Formula	Space group	Case	Method	Remark	Result
Cd7ZnTe8	F-43m	interstitial Te, in the growth that favours it most	r2SCAN+rVV10 with HSE06 band edges	-	E_f(q = +2, EF = E_VBM) 1.42 eV; E_f(q = +1, EF = E_VBM) 1.20 eV; E_f(q = 0, EF = E_VBM) 1.51 eV; E_f(q = -1, EF = E_VBM) 3.94 eV; E_f(q = -2, EF = E_VBM) 5.41 eV
Ba4TiN4	No. 2	Fe at the Ti position, μi fixed by the host's decomposition phases	r2SCAN with HSE06 band edges	further charges may be stable	E_f(q = -3, EF = E_VBM) 6.43 eV
iridium disulfide (IrS2)	No. 62	As at the S position, Wyckoff 4c, x = 0.26, y = 0.25, z = 0.68, in the chemical potential limit that most favors the defect	r2SCAN with HSE06 band edges	-	E_f(q = 0, EF = E_VBM) 1.07 eV; E_f(q = -1, EF = E_VBM) 1.13 eV
indium gallium zinc oxide (ZnInGaO4)	No. 160	Cd at the In position, growth conditions most conducive to defect formation	r2SCAN with HSE06 band edges	further charges may be stable	E_f(q = +1, EF = E_VBM) 2.68 eV; E_f(q = -1, EF = E_VBM) 2.83 eV
ZnSn2O5	No. 63	Li at the Zn position, growth conditions most conducive to defect formation	r2SCAN with HSE06 band edges	-	E_f(q = +1, EF = E_VBM) 0.71 eV; E_f(q = 0, EF = E_VBM) 1.51 eV; E_f(q = -1, EF = E_VBM) 2.39 eV
SrSn(PO4)2	C2/c	N on O's site, site 8f at 0.16 0.46 0.4, in the growth that favours it most	r2SCAN with HSE06 band edges	-	E_f(q = +1, EF = E_VBM) 2.30 eV; E_f(q = 0, EF = E_VBM) 2.80 eV; E_f(q = -1, EF = E_VBM) 5.53 eV
SrAu2O4	I41/a	Sr on Au's site, in equilibrium with the phases into which the crystal would decompose	r2SCAN with HSE06 band edges	further charges may be stable	E_f(q = -1, EF = E_VBM) 3.44 eV
hexagonal lanthanum oxide	-	Pt at the La position, growth conditions most conducive to defect formation	r2SCAN with HSE06 band edges	further charges may be stable	E_f(q = -3, EF = E_VBM) 10.39 eV
perovskite strontium hafnium sulfide	-	Sr interstitial, growth conditions most conducive to defect formation	r2SCAN with HSE06 band edges	further charges may be stable	E_f(q = +2, EF = E_VBM) -1.05 eV; E_f(q = +1, EF = E_VBM) 1.26 eV; E_f(q = 0, EF = E_VBM) 3.58 eV
Ag2GeS3	No. 36	Ge-on-S antisite, 4a site, fractional coordinates 0, 0.36, 0.83, growth limit where the defect forms most readily	r2SCAN with HSE06 band edges	-	E_f(q = +2, EF = E_VBM) 1.59 eV; E_f(q = +1, EF = E_VBM) 1.22 eV; E_f(q = 0, EF = E_VBM) 1.14 eV; E_f(q = -1, EF = E_VBM) 2.33 eV; E_f(q = -2, EF = E_VBM) 4.15 eV
zinc cyanamide (ZnCN2)	No. 122	H interstitial, growth conditions most conducive to defect formation	r2SCAN with HSE06 band edges	-	E_f(q = +1, EF = E_VBM) -0.72 eV; E_f(q = 0, EF = E_VBM) 2.36 eV; E_f(q = -1, EF = E_VBM) 4.54 eV
CdBeSe2	No. 33	Be interstitial, growth conditions most conducive to defect formation	r2SCAN with HSE06 band edges	further charges may be stable	E_f(q = +2, EF = E_VBM) -0.55 eV; E_f(q = +1, EF = E_VBM) 1.25 eV; E_f(q = 0, EF = E_VBM) 3.84 eV; E_f(q = -1, EF = E_VBM) 6.35 eV; E_f(q = -2, EF = E_VBM) 9.28 eV; E_f(q = -3, EF = E_VBM) 12.94 eV
CZTSe (Cu2ZnSnSe4)	No. 121	Sb at the Sn position, growth conditions most conducive to defect formation	r2SCAN with HSE06 band edges	-	E_f(q = +1, EF = E_VBM) 0.42 eV; E_f(q = 0, EF = E_VBM) 0.83 eV; E_f(q = -1, EF = E_VBM) 1.71 eV
NdEr3S6	No. 11	F at the S position, at (0.48, 0.25, 0.11), Wyckoff 2e, for the growth condition that minimizes the defect's E_f	r2SCAN with HSE06 band edges	further charges may be stable	E_f(q = +1, EF = E_VBM) -1.27 eV; E_f(q = 0, EF = E_VBM) 0.49 eV
Mg2HgTe3	No. 9	Ni at the Mg position, 4a site, fractional coordinates 0, 0.08, 0, growth limit where the defect forms most readily	r2SCAN+rVV10 with HSE06 band edges	-	E_f(q = +2, EF = E_VBM) 0.84 eV; E_f(q = +1, EF = E_VBM) 0.57 eV; E_f(q = 0, EF = E_VBM) 0.82 eV; E_f(q = -1, EF = E_VBM) 2.21 eV; E_f(q = -2, EF = E_VBM) 4.44 eV
MgSi2B12	Pnma	Ge on Si's site, site 4c at 0.42 0.25 0.1, in the growth that favours it most	r2SCAN with HSE06 band edges	-	E_f(q = 0, EF = E_VBM) 0.03 eV